DFT results

crystal  system  method  remark  log10 of the rate constant of crossing the barrier in s⁻¹ (from the adsorbed state, 100 °C)  log10 of the rate constant of crossing the barrier in s⁻¹ (from the adsorbed state, 200 °C)  log10 of the rate constant of crossing the barrier in s⁻¹ (from the adsorbed state, 300 °C)  log10 of the rate constant of crossing the barrier in s⁻¹ (from the adsorbed state, 400 °C)
α-cristobalite SiO$_2$(101) terminated by 4.9 non-geminal single silanol groups per nm²  reaction O-H* + Ni(dmap)2 → O-Ni(dmap)* + Hdmap (first ligand exchange; dmap = 1-dimethylamino-2-propoxo), surface cell area 1.63 nm²  transition-state theory on rev-vdW-DF2//r2SCAN+rVV10  r2SCAN+rVV10 missed its lab check on barriers; a lower path may exist; a spin crossing wasn't calculated; the products lie above the transition state  0.5  3.2  4.9  6.1